DFT results

compound  space group  case  functional  remark  result
monoclinic C28H20N2O4  C2/c  at 3 GPa  SCC-DFTB+LJ (tight binding)  -  computed band gap 1.33 eV
trigonal BaW2O6  P-31m  -  GGA-PBEsol  -  V/N 15.3 Å3/atom
cubic La3Cu3Sb4  I-43d  +0.75% biaxial strain in the (110) plane  GGA-PBEsol  -  strong-absorption onset (α = 10 μm⁻¹) 1.103 eV; spectral reflectance at 589 nm 54.53 %; RI at 589 nm 4.446; extinction coefficient κ (λ = 589 nm) 3.075; RI at 193 nm 1.234; extinction coefficient κ (λ = 193 nm) 2.238
tetragonal Y2Ni3AlGe4  P-4m2  -  AM05  doubtful  D(E) averaged from about 0.2 eV below to about 0.2 eV above EF 0.330 states/eV per atom
Ca4BiS2Cl  I4/mmm  -  PET-OMAD-S (machine-learned potential)  -  incompressibility 47 GPa
tetragonal ScNbCoZn  P4mm  -  MACE-MPA-0 (machine-learned potential)  -  incompressibility 118 GPa
trigonal YGaI  P-3m1  -  HSE06+D3(BJ)  -  computed band gap 0.00 eV
Zr5Cd2C3  R-3m  -  PET-MAD-S 1.6 (machine-learned potential)  -  elastic stiffness constant C44 18.57 GPa; isotropic Poisson ratio (VRH) 0.326; isotropic aggregate VP 5.002 km/s; transverse acoustic velocity vT in polycrystalline form 2.542 km/s; Debye temperature from elastic constants 327.9 K
orthorhombic ordered Sr0.5Ca0.5Bi3  Amm2  -  GGA-PBEsol  -  V/N 30.4 Å3/atom
monoclinic Ge4SSe2Te  Pm  -  HSE  -  computed smallest valence-to-conduction band gap at the same k-point 1.173 eV
orthorhombic V2Co3Cu  Amm2  -  GGA-PBEsol  -  D(E) averaged from about 0.2 eV below to about 0.2 eV above EF 0.785 states/eV per atom; spin polarization P close to the Fermi level -30.34 %; highest spin magnetic moment among all atomic sites 0.931 μ_B
trigonal Nb2CN  P-3m1  +0.75% biaxial strain in the (10-10) plane  r²SCAN  -  unit-cell parameter c 16.56 Å; mass per unit volume 7.963 g/cc; mean NN distance 2.202 Å; distance from carbon to the closest atom in its first coordination shell 2.170 Å; distance from C to its farthest first-shell neighbor 2.254 Å; strain perpendicular to the (10-10) plane -0.461 %